{"compound": "IrBiP", "space_group": "P21/c", "system": "(001) surface, 8.8 Å film", "method": "mBEEF", "remark": "doubtful: it includes the strain energy of another functional's geometry", "surface energy [J/m²]": 1.2}
{"compound": "Ga6P3As2Sb", "space_group": "Pmm2, #25", "system": "Sb_P⁰ (site 2 of 3), pure-element reservoirs, 24-atom supercell", "method": "PET-OMat-S (machine-learned potential)", "defect formation energy [eV]": 0.8}
{"compound": "K2PdF3Cl", "space_group": "Amm2", "system": "neutral Cl-on-Pd antisite, 28-atom cell", "method": "vdW-DF", "calculated widest gap near the Fermi level [eV]": 1.409, "calculated gap between filled and empty levels [eV]": 0.000}
{"compound": "Nb2VWC3", "space_group": "R3m, #160", "system": "W_V⁰, 28 atoms/cell", "method": "DFT (r2SCAN)", "density of states within about 0.4 eV of the Fermi level [states/eV per atom]": 0.373}
{"compound": "Sr2ZnPBi", "space_group": "P2_1/m, #11", "method": "DFT (PBEsol)", "lowest optical phonon at the zone centre (negative if imaginary) [cm⁻¹]": 38.40}
{"compound": "LaCoNiP2", "space_group": "I-4m2", "system": "(100) surface, 7.6 Å film", "method": "HSE12", "calculated band gap [eV]": 0.0}
{"compound": "germanium(IV) sulfide (GeS2)", "space_group": "P4_2/nmc, #137", "system": "Be_Ge, substituted fraction x = 1/8", "method": "r2SCAN+D3(BJ)", "remark": "doubtful", "lattice constant c [Å]": 11.04}
{"compound": "scotlandite (lead(II) sulfite)", "system": "(010) surface, film thickness 10.6 Å", "method": "revTPSS", "ionization potential [eV]": 6.1}
{"compound": "α-CTa2", "space_group": "P-3m1", "system": "(11-20) surface, 6.2 Å film", "method": "DFT (r2SCAN)", "surface energy [J/m²]": 3.8}
{"compound": "TiRuAgAl", "space_group": "I-4m2", "system": "neutral Ag-on-Ti antisite, 36-atom cell, from the pure elements", "method": "hybrid DFT (HSE06)", "remark": "doubtful: it includes the strain energy of another functional's geometry", "defect formation energy [eV]": 0.4}
{"compound": "HgSbP", "space_group": "P3m1", "system": "(11-20) surface, 7.7 Å film", "method": "PBEsol+D3", "calculated band gap [eV]": 0.4}
{"compound": "Y3IrNi2Al3", "space_group": "P31m, #157", "system": "Al_i⁰, pure-element reservoirs, 27-atom supercell", "method": "vdW-DF2", "remark": "doubtful: it includes the strain energy of another functional's geometry", "defect formation energy [eV]": 1.9}